| compound | symmetry | theory | result | expt. |
|---|---|---|---|---|
| NiCo3O6 | R3 | r2SCAN+U | density 6.34 g/cm³; energy above competing phases 68 meV/atom | - |
| Th2TlSb | R-3m | LDA | density 10.62 g/cm³; states at Fermi level 0.39 per eV per atom | - |
| Sc2O3 | R-3c | r2SCAN | density 3.92 g/cm³; energy above competing phases 37 meV/atom; cohesive energy 7.14 eV/atom | Sc2O3 (Ia-3): cohesive energy 7.07 eV per atom (heats of formation); Sc2O3 (body-centred cubic, Ia-3): density 3.864 g/cm³ |
| Cs3Rh6Pb2Bi4 | I4/mmm | r2SCAN | density 8.49 g/cm³; energy above competing phases 30 meV/atom; cohesive energy 3.56 eV/atom; states at Fermi level 0.30 per eV per atom | - |
| AuSbI4 | C2/m | r2SCAN | density 5.49 g/cm³; energy above competing phases 33 meV/atom; cohesive energy 2.09 eV/atom | - |
| BeSi3P2 | I-4m2 | r2SCAN | density 2.40 g/cm³; energy above competing phases 44 meV/atom; cohesive energy 4.35 eV/atom | - |
| MoCoB | Pnma | r2SCAN | density 9.11 g/cm³; energy above competing phases 5 meV/atom; cohesive energy 5.90 eV/atom; states at Fermi level 0.26 per eV per atom | - |
| Zr2NiN | Cmcm | r2SCAN | density 7.32 g/cm³; energy above competing phases 86 meV/atom; cohesive energy 6.32 eV/atom; states at Fermi level 0.67 per eV per atom | - |
| Ca7Tl3N2 | Cmmm | r2SCAN | density 5.21 g/cm³; energy above competing phases 7 meV/atom; cohesive energy 3.29 eV/atom; states at Fermi level 0.42 per eV per atom | - |
| LiZn3 | Cmcm | r2SCAN | density 6.04 g/cm³; states at Fermi level 0.223 per eV per atom | - |
| scandium monobismuthide | P63/mmc | r2SCAN+rVV10 | density 7.73 g/cm³; cohesive energy 4.24 eV/atom; states at Fermi level 0.20 per eV per atom | - |
| K2Lu3O(PO4)3 | P63/m | r2SCAN | density 5.71 g/cm³; energy above competing phases 33 meV/atom; cohesive energy 6.02 eV/atom | - |
| RhCdH3 | Pm-3m | r2SCAN | density 8.19 g/cm³; cohesive energy 2.71 eV/atom; states at Fermi level 0.125 per eV per atom | - |
| NaNbTe2 | P63/mmc | r2SCAN+rVV10 | density 6.14 g/cm³; energy above competing phases 18 meV/atom | - |
| Nb5Pt3 | C2 | PBE | density 12.71 g/cm³; energy above competing phases 53 meV/atom; cohesive energy 6.92 eV/atom; states at Fermi level 0.84 per eV per atom | - |
| Zn2Pt3O8 | R-3m | r2SCAN | density 9.34 g/cm³; energy above competing phases 97 meV/atom; cohesive energy 4.14 eV/atom | - |
| magnesium molybdate | P-421m | r2SCAN | density 4.67 g/cm³; cohesive energy 5.54 eV/atom | - |
| yttrium disulfide | P4/nmm | r2SCAN | density 4.29 g/cm³; energy above competing phases 88 meV/atom; cohesive energy 5.26 eV/atom; states at Fermi level 0.13 per eV per atom | YS2 (phase not stated): density 4.35 g/cm³ (x-ray) |
| LaY2Si | P-3m1 | r2SCAN | density 4.33 g/cm³; cohesive energy 4.47 eV/atom; states at Fermi level 1.016 per eV per atom | - |
| WPt | P4/mmm | r2SCAN | density 20.60 g/cm³; energy above competing phases 99 meV/atom; cohesive energy 6.98 eV/atom; states at Fermi level 0.67 per eV per atom | - |
| KSn2I4Br | I4/mcm | r2SCAN+rVV10 | density 5.01 g/cm³; energy above competing phases 0 meV/atom; cohesive energy 2.78 eV/atom | - |
| Mo3P2S2 | R3m | r2SCAN | density 5.95 g/cm³; energy above competing phases 33 meV/atom; cohesive energy 5.02 eV/atom; states at Fermi level 0.30 per eV per atom | - |
| palladium(II) selenite | P21/m | r2SCAN+rVV10 | density 5.16 g/cm³; energy above competing phases 5 meV/atom; cohesive energy 3.84 eV/atom | - |
| Y2CF2 | P-3m1 | r2SCAN | density 5.15 g/cm³; energy above competing phases -105 meV/atom; cohesive energy 6.23 eV/atom | - |
| Ti2WS8 | Pm | r2SCAN+rVV10 | density 4.24 g/cm³; energy above competing phases 29 meV/atom; cohesive energy 4.96 eV/atom | - |
| boron trihydroxide | P-1 | r2SCAN+rVV10 | density 1.70 g/cm³; energy above competing phases -11 meV/atom; cohesive energy 4.76 eV/atom | H3BO3 (sassolite, P-1): density 1.49 g/cm³ (given as specific gravity) |
| LiAlSi2O6 | P21 | r2SCAN | density 2.38 g/cm³; energy above competing phases 20 meV/atom; cohesive energy 6.17 eV/atom | LiAlSi2O6 (low spodumene, monoclinic, C2/c): density 3.15 g/cm³ (293 K) |
| Cs2LiInF6 | Fm-3m | r2SCAN | density 5.08 g/cm³; energy above competing phases 24 meV/atom; cohesive energy 4.06 eV/atom | - |
| PdGeSe | P21/c | r2SCAN+rVV10 | density 7.48 g/cm³; cohesive energy 4.17 eV/atom; states at Fermi level 0.061 per eV per atom | - |
| IrPtSnSb | P3m1 | r2SCAN | density 13.06 g/cm³; energy above competing phases 62 meV/atom; cohesive energy 5.06 eV/atom; states at Fermi level 0.38 per eV per atom | - |
| TiP2Se2S4 | Fdd2 | r2SCAN+rVV10 | density 2.83 g/cm³; energy above competing phases -1 meV/atom; cohesive energy 3.93 eV/atom | - |
| CaMgPd2 | P4/mmm | r2SCAN | density 6.22 g/cm³; energy above competing phases 50 meV/atom; cohesive energy 3.64 eV/atom; states at Fermi level 0.39 per eV per atom | - |